Calculations on P at the (114)[1$\bar{1}$0] Σ9 STGB of bcc Mo (substituting for Mo, 1.19 solute atoms per nm²) with PBEsol + Landauer transport (remark: the same calculation in r2SCAN missed its lab check on pure metals' clean boundaries; may not be converged) yield an impurity-induced excess boundary resistance (resistance × area) of -0.033 fΩ m², an ASR (area-specific resistance) of 0.806 fΩ m², an average probability of electron reflection of 50.6 % and an area-normalized Landauer conductance of 0.6279 ×10¹⁵ S/m².

Calculations on Mo at a (20$\bar{2}$1)[1$\bar{2}$10] STGB in hcp Ru (substituting for Ru, 4.18 solute atoms per nm²) with r2SCAN + Landauer transport (remark: this method missed its lab check on pure metals' clean boundaries; may not be converged) yield an impurity-induced excess boundary resistance (resistance × area) of 0.098 fΩ m², an ASR (area-specific resistance) of 0.565 fΩ m², an average probability of electron reflection of 45.9 % and an area-normalized Landauer conductance of 0.8125 ×10¹⁵ S/m².

Calculations on H-doped Σ5 (210)[001] symmetric tilt grain boundary in fcc Cu (interstitial, 1.17 solute atoms per nm²) with PBEsol + Landauer transport (remark: the same calculation in r2SCAN missed its lab check on pure metals' clean boundaries) yield an impurity-induced excess boundary resistance (resistance × area) of 0.020 fΩ m², an ASR (area-specific resistance) of 0.160 fΩ m², an average probability of electron reflection of 15.6 % and an area-normalized Landauer conductance of 0.9779 ×10¹⁵ S/m².